Calculated properties

a-InGaZnO4 (cooling rate 270 K/ps), Zn atom (bonded to 4 O; to 6 O without the defect; 2.03 Å from the defect) at an O vacancy (charge 0; the missing O was bonded to 2 In and 2 Zn; nearest metals In at 1.4 Å, Zn at 2.0 Å, Zn at 2.0 Å, Zn at 3.3 Å and Ga at 3.3 Å)
functional: r²SCAN
remark: not checked against measurements; a learned potential made the glass; the structure isn't a minimum in HSE06; includes a lasting rearrangement of the glass; with the core hole its sign may differ
initial-state Zn 1s binding-energy shift (relative to its element's mean in the defect-free film): 0.58 eV
initial-state Zn 1s binding-energy shift (relative to the same atom without the defect): 0.76 eV

amorphous phase of In-Ga-Zn-O with 1:1:4 cation stoichiometry, Zn atom (bonded to 4 O; 3.75 Å from the defect) at interstitial H (charge -1; as H on metal; nearest metals Ga at 1.6 Å, In at 2.2 Å, Zn at 2.5 Å, In at 3.4 Å and Ga at 3.5 Å)
functional: r²SCAN
remark: not checked against measurements; a learned potential made the glass; usually not the lowest form at this charge; includes a lasting rearrangement of the glass; without the cell's charged background, about 0.2 eV higher per unit of positive charge; with the core hole its sign may differ
initial-state Zn 1s binding-energy shift (relative to its element's mean in the defect-free film): -0.17 eV
initial-state Zn 1s binding-energy shift (relative to the same atom without the defect): 0.05 eV

amorphous indium-zinc oxide (1:3 In:Zn), Zn atom (bonded to 4 O; 2.62 Å from the defect) at interstitial H (charge +1; as a hydroxyl; nearest metals Zn at 2.5 Å, Zn at 2.5 Å, Zn at 2.5 Å, Zn at 2.6 Å and Zn at 2.7 Å)
functional: r²SCAN
remark: not checked against measurements; a learned potential made the glass; without the cell's charged background, about 0.2 eV higher per unit of positive charge; with the core hole its sign may differ
initial-state Zn 1s binding-energy shift (relative to its element's mean in the defect-free film): 0.03 eV
initial-state Zn 1s binding-energy shift (relative to the same atom without the defect): 0.10 eV

amorphous gallium-zinc oxide (1:5 Ga:Zn), Zn atom (bonded to 5 O; to 4 O without the defect; 2.55 Å from the defect) at interstitial H (charge -1; as a hydroxyl; nearest metals Zn at 2.2 Å, Ga at 2.3 Å, Zn at 2.5 Å, Zn at 2.6 Å and Zn at 2.7 Å)
functional: r²SCAN
remark: not checked against measurements; a learned potential made the glass; metals trap two of the electrons, and in HSE06 such forms are almost never as stable as charge +1; includes a lasting rearrangement of the glass; without the cell's charged background, about 0.2 eV higher per unit of positive charge; with the core hole its sign may differ
initial-state Zn 1s binding-energy shift (relative to its element's mean in the defect-free film): -0.34 eV
initial-state Zn 1s binding-energy shift (relative to the same atom without the defect): -0.03 eV

amorphous phase of In-Ga-Zn-O with 2:1:1 cation stoichiometry, Zn atom (bonded to 4 O; 2.85 Å from the defect) at interstitial H (charge +1; as a hydroxyl; nearest metals Ga at 2.5 Å, Zn at 2.6 Å, In at 2.7 Å, Zn at 2.8 Å and In at 3.0 Å)
functional: r²SCAN
remark: not checked against measurements; a learned potential made the glass; includes a lasting rearrangement of the glass; without the cell's charged background, about 0.2 eV higher per unit of positive charge; with the core hole its sign may differ
initial-state Zn 1s binding-energy shift (relative to its element's mean in the defect-free film): -0.06 eV
initial-state Zn 1s binding-energy shift (relative to the same atom without the defect): 0.06 eV

amorphous Ga-Zn oxide (Ga:Zn = 1:2), Zn atom (bonded to 4 O; 3.77 Å from the defect) at interstitial H (charge +1; as a hydroxyl; nearest metals Zn at 2.5 Å, Zn at 2.7 Å, Zn at 2.8 Å, Ga at 2.8 Å and Ga at 3.1 Å)
functional: r²SCAN
remark: not checked against measurements; a learned potential made the glass; includes a lasting rearrangement of the glass; without the cell's charged background, about 0.2 eV higher per unit of positive charge; with the core hole its sign may differ
initial-state Zn 1s binding-energy shift (relative to its element's mean in the defect-free film): -0.01 eV
initial-state Zn 1s binding-energy shift (relative to the same atom without the defect): 0.02 eV

amorphous phase of In-Ga-Zn-O with 1:2:1 cation stoichiometry, Zn atom (bonded to 4 O; 3.60 Å from the defect) at interstitial H (charge -1; as a hydroxyl; nearest metals Zn at 2.3 Å, Zn at 2.4 Å, Ga at 2.5 Å, In at 2.7 Å and In at 3.0 Å)
functional: r²SCAN
remark: not checked against measurements; a learned potential made the glass; metals trap two of the electrons, and in HSE06 such forms are almost never as stable as charge +1; without the cell's charged background, about 0.2 eV higher per unit of positive charge; with the core hole its sign may differ
initial-state Zn 1s binding-energy shift (relative to its element's mean in the defect-free film): 0.35 eV
initial-state Zn 1s binding-energy shift (relative to the same atom without the defect): -0.01 eV

amorphous phase of In-Ga-Zn-O with 4:2:3 cation stoichiometry, Zn atom (bonded to 5 O; 2.75 Å from the defect) at interstitial H (charge -1; as a hydroxyl; nearest metals Ga at 2.4 Å, Zn at 2.6 Å, Zn at 2.8 Å, In at 2.9 Å and Ga at 3.0 Å)
functional: r²SCAN
remark: not checked against measurements; a learned potential made the glass; metals trap two of the electrons, and in HSE06 such forms are almost never as stable as charge +1; without the cell's charged background, about 0.2 eV higher per unit of positive charge; with the core hole its sign may differ
initial-state Zn 1s binding-energy shift (relative to its element's mean in the defect-free film): 0.10 eV
initial-state Zn 1s binding-energy shift (relative to the same atom without the defect): 0.32 eV

amorphous gallium-zinc oxide (1:1 Ga:Zn), Zn atom (bonded to 4 O; 3.03 Å from the defect) at an O vacancy holding one H (charge -1; as H on metal; the missing O was bonded to 1 Ga and 3 Zn; nearest metals Ga at 1.5 Å, Zn at 1.7 Å, Zn at 1.8 Å, Zn at 2.0 Å and Ga at 3.3 Å)
functional: r²SCAN
remark: not checked against measurements; a learned potential made the glass; metals trap two of the electrons, and in HSE06 such forms are almost never as stable as charge +1; without the cell's charged background, about 0.2 eV higher per unit of positive charge; with the core hole its sign may differ
initial-state Zn 1s binding-energy shift (relative to its element's mean in the defect-free film): -0.27 eV
initial-state Zn 1s binding-energy shift (relative to the same atom without the defect): -0.09 eV

amorphous phase of In-Ga-Zn-O with 3:2:1 cation stoichiometry, Zn atom (neighbours O at 1.94, 1.99, 2.03 and 2.03 Å; nearest metal Ga at 3.02 Å; 2.9 Å from the defect) at an O vacancy (charge +2; the missing O was bonded to 3 In and 1 Ga; nearest metals Ga at 2.1 Å, In at 2.3 Å, In at 2.4 Å, In at 2.8 Å and Zn at 2.9 Å)
functional: r²SCAN
remark: not checked against measurements; a learned potential made the glass; includes a lasting rearrangement of the glass; without the cell's charged background, about 0.2 eV higher per unit of positive charge; with the core hole its sign may differ
initial-state Zn 1s binding-energy shift (relative to its element's mean in the defect-free film): -0.07 eV
initial-state Zn 1s binding-energy shift (relative to the same atom without the defect): -0.59 eV

amorphous indium-zinc oxide (1:2 In:Zn), Zn atom (bonded to 5 O; 3.62 Å from the defect) at an O vacancy holding two H (charge 0; as two H on metals; the missing O was bonded to 2 In and 2 Zn; nearest metals Zn at 1.9 Å, In at 2.1 Å, In at 2.2 Å, Zn at 3.0 Å and Zn at 3.3 Å)
functional: r²SCAN
remark: not checked against measurements; a learned potential made the glass; with the core hole its sign may differ
initial-state Zn 1s binding-energy shift (relative to its element's mean in the defect-free film): 0.01 eV
initial-state Zn 1s binding-energy shift (relative to the same atom without the defect): 0.12 eV

amorphous phase of In-Ga-Zn-O with 3:1:2 cation stoichiometry, Zn atom (bonded to 5 O; 3.50 Å from the defect) at an O vacancy holding one H (charge +1; as H on metal; the missing O was bonded to 2 In and 1 Ga; nearest metals In at 2.0 Å, In at 2.4 Å, Ga at 2.4 Å, Ga at 3.2 Å and Zn at 3.5 Å)
functional: r²SCAN
remark: not checked against measurements; a learned potential made the glass; without the cell's charged background, about 0.2 eV higher per unit of positive charge; with the core hole its sign may differ
initial-state Zn 1s binding-energy shift (relative to its element's mean in the defect-free film): -0.06 eV
initial-state Zn 1s binding-energy shift (relative to the same atom without the defect): 0.05 eV

amorphous phase of In-Ga-Zn-O with 1:3:6 cation stoichiometry, Zn atom (bonded to 4 O; to 5 O without the defect; 3.96 Å from the defect) at an O vacancy holding two H (charge 0; as two H on metals; the missing O was bonded to 1 In, 1 Ga and 2 Zn; nearest metals Ga at 1.8 Å, Zn at 1.8 Å, Zn at 2.5 Å, In at 2.9 Å and Zn at 3.5 Å)
functional: r²SCAN
remark: not checked against measurements; a learned potential made the glass; includes a lasting rearrangement of the glass; with the core hole its sign may differ
initial-state Zn 1s binding-energy shift (relative to its element's mean in the defect-free film): 0.20 eV
initial-state Zn 1s binding-energy shift (relative to the same atom without the defect): -0.09 eV

amorphous In-Ga-Zn oxide (In:Ga:Zn = 5:1:3), Zn atom (bonded to 3 O; to 4 O without the defect; 1.81 Å from the defect) at an O vacancy (charge 0; the missing O was bonded to 1 Ga and 2 Zn; nearest metals Ga at 1.6 Å, Zn at 1.7 Å, Zn at 1.8 Å, In at 3.0 Å and Ga at 3.4 Å)
functional: r²SCAN
remark: not checked against measurements; a learned potential made the glass; with the core hole its sign may differ
initial-state Zn 1s binding-energy shift (relative to its element's mean in the defect-free film): 1.05 eV
initial-state Zn 1s binding-energy shift (relative to the same atom without the defect): 0.81 eV

amorphous phase of In-Ga-Zn-O with 2:2:1 cation stoichiometry, Zn atom (bonded to 5 O; 2.47 Å from the defect) at interstitial H (charge -1; as a hydroxyl; nearest metals Zn at 2.5 Å, Ga at 2.5 Å, In at 2.8 Å, Zn at 2.8 Å and In at 3.0 Å)
functional: r²SCAN
remark: not checked against measurements; a learned potential made the glass; metals trap two of the electrons, and in HSE06 such forms are almost never as stable as charge +1; without the cell's charged background, about 0.2 eV higher per unit of positive charge; with the core hole its sign may differ
initial-state Zn 1s binding-energy shift (relative to its element's mean in the defect-free film): 0.26 eV
initial-state Zn 1s binding-energy shift (relative to the same atom without the defect): 0.21 eV

amorphous phase of In-Ga-Zn-O with 5:1:6 cation stoichiometry, Zn atom (bonded to 5 O; 3.88 Å from the defect) at interstitial H (charge -1; as H on metal; nearest metals Ga at 1.6 Å, Ga at 2.4 Å, Zn at 2.4 Å, Zn at 2.9 Å and In at 3.2 Å)
functional: r²SCAN
remark: not checked against measurements; a learned potential made the glass; usually not the lowest form at this charge; without the cell's charged background, about 0.2 eV higher per unit of positive charge; with the core hole its sign may differ
initial-state Zn 1s binding-energy shift (relative to its element's mean in the defect-free film): -0.06 eV
initial-state Zn 1s binding-energy shift (relative to the same atom without the defect): 0.13 eV

amorphous phase of In-Ga-Zn-O with 2:1:2 cation stoichiometry, Zn atom (neighbours O at 1.93, 1.95 and 1.97 Å; H at 1.71 Å; nearest metal Zn at 2.77 Å; 1.71 Å from the defect) at interstitial H (charge -1; as H on metal; nearest metals Zn at 1.7 Å, Zn at 1.7 Å, In at 2.7 Å, In at 3.2 Å and Zn at 3.4 Å)
functional: r²SCAN
remark: not checked against measurements; a learned potential made the glass; usually not the lowest form at this charge; without the cell's charged background, about 0.2 eV higher per unit of positive charge; with the core hole its sign may differ
initial-state Zn 1s binding-energy shift (relative to its element's mean in the defect-free film): -0.21 eV
initial-state Zn 1s binding-energy shift (relative to the same atom without the defect): -0.46 eV

amorphous In-Ga-Zn oxide (In:Ga:Zn = 1:3:2), Zn atom (bonded to 4 O; 3.58 Å from the defect) at an O vacancy (charge +2; the missing O was bonded to 2 In, 1 Ga and 1 Zn; nearest metals In at 2.1 Å, Ga at 2.2 Å, Zn at 2.5 Å, Zn at 3.6 Å and In at 3.6 Å)
functional: r²SCAN
remark: not checked against measurements; a learned potential made the glass; without the cell's charged background, about 0.2 eV higher per unit of positive charge; with the core hole its sign may differ
initial-state Zn 1s binding-energy shift (relative to its element's mean in the defect-free film): -0.07 eV
initial-state Zn 1s binding-energy shift (relative to the same atom without the defect): -0.02 eV

amorphous Ga-Zn oxide (Ga:Zn = 2:1), Zn atom (bonded to 3 O and 1 H; to 3 O without the defect; 1.69 Å from the defect) at interstitial H (charge -1; as H on metal; nearest metals Zn at 1.6 Å, Zn at 1.7 Å, Zn at 2.4 Å, Zn at 2.8 Å and Ga at 3.5 Å)
functional: r²SCAN
remark: not checked against measurements; a learned potential made the glass; usually not the lowest form at this charge; includes a lasting rearrangement of the glass; without the cell's charged background, about 0.2 eV higher per unit of positive charge; with the core hole its sign may differ
initial-state Zn 1s binding-energy shift (relative to its element's mean in the defect-free film): 0.22 eV
initial-state Zn 1s binding-energy shift (relative to the same atom without the defect): -0.35 eV

amorphous phase of In-Ga-Zn-O with 1:1:2 cation stoichiometry, Zn atom (with a share of the trapped electrons; neighbours O at 1.95, 2.01 and 2.03 Å; nearest metal In at 2.53 Å; 1.66 Å from the defect) at an O vacancy (charge 0; the missing O was bonded to 2 In and 2 Zn; nearest metals Zn at 1.7 Å, In at 2.2 Å, In at 2.6 Å, Zn at 3.0 Å and Ga at 3.1 Å)
functional: r²SCAN
remark: not checked against measurements; a learned potential made the glass; with the core hole its sign may differ
initial-state Zn 1s binding-energy shift (relative to its element's mean in the defect-free film): 0.67 eV
initial-state Zn 1s binding-energy shift (relative to the same atom without the defect): 0.57 eV

amorphous In-Zn oxide (In:Zn = 1:1), Zn atom (bonded to 4 O; 2.55 Å from the defect) at interstitial H (charge -1; as H on metal; nearest metals Zn at 1.7 Å, In at 1.9 Å, Zn at 2.5 Å, Zn at 3.2 Å and In at 3.3 Å)
functional: r²SCAN
remark: not checked against measurements; a learned potential made the glass; usually not the lowest form at this charge; without the cell's charged background, about 0.2 eV higher per unit of positive charge; with the core hole its sign may differ
initial-state Zn 1s binding-energy shift (relative to its element's mean in the defect-free film): -0.16 eV
initial-state Zn 1s binding-energy shift (relative to the same atom without the defect): 0.00 eV

amorphous phase of In-Ga-Zn-O with 3:1:1 cation stoichiometry, Zn atom (bonded to 4 O; 3.46 Å from the defect) at an O vacancy holding two H (charge 0; as two H on metals; the missing O was bonded to 1 In and 3 Zn; nearest metals Zn at 1.9 Å, Zn at 2.1 Å, In at 2.1 Å, Zn at 2.8 Å and Zn at 3.3 Å)
functional: r²SCAN
remark: not checked against measurements; a learned potential made the glass; with the core hole its sign may differ
initial-state Zn 1s binding-energy shift (relative to its element's mean in the defect-free film): 0.38 eV
initial-state Zn 1s binding-energy shift (relative to the same atom without the defect): 0.48 eV

amorphous indium-zinc oxide (1:5 In:Zn), Zn atom (bonded to 5 O; 3.82 Å from the defect) at interstitial H (charge +1; as a hydroxyl; nearest metals Zn at 2.3 Å, Zn at 2.4 Å, Zn at 2.4 Å, Zn at 2.5 Å and Zn at 2.9 Å)
functional: r²SCAN
remark: not checked against measurements; a learned potential made the glass; includes a lasting rearrangement of the glass; without the cell's charged background, about 0.2 eV higher per unit of positive charge; with the core hole its sign may differ
initial-state Zn 1s binding-energy shift (relative to its element's mean in the defect-free film): -0.46 eV
initial-state Zn 1s binding-energy shift (relative to the same atom without the defect): -0.17 eV

amorphous gallium-zinc oxide (5:1 Ga:Zn), Zn atom (bonded to 4 O; to 5 O without the defect; 2.43 Å from the defect) at interstitial H (charge +1; as a hydroxyl; nearest metals Ga at 2.3 Å, Ga at 2.4 Å, Zn at 2.4 Å, Ga at 2.7 Å and Ga at 2.8 Å)
functional: r²SCAN
remark: not checked against measurements; a learned potential made the glass; without the cell's charged background, about 0.2 eV higher per unit of positive charge; with the core hole its sign may differ
initial-state Zn 1s binding-energy shift (relative to its element's mean in the defect-free film): 0.07 eV
initial-state Zn 1s binding-energy shift (relative to the same atom without the defect): 0.14 eV

amorphous In-Ga-Zn oxide (In:Ga:Zn = 1:4:1), Zn atom (bonded to 4 O; 3.57 Å from the defect) at an O vacancy holding one H (charge -1; as H on metal; the missing O was bonded to 1 In and 2 Ga; nearest metals Ga at 1.5 Å, In at 1.6 Å, Ga at 2.3 Å, Ga at 3.3 Å and Zn at 3.6 Å)
functional: r²SCAN
remark: not checked against measurements; a learned potential made the glass; metals trap two of the electrons, and in HSE06 such forms are almost never as stable as charge +1; without the cell's charged background, about 0.2 eV higher per unit of positive charge; with the core hole its sign may differ
initial-state Zn 1s binding-energy shift (relative to its element's mean in the defect-free film): 0.37 eV
initial-state Zn 1s binding-energy shift (relative to the same atom without the defect): -0.09 eV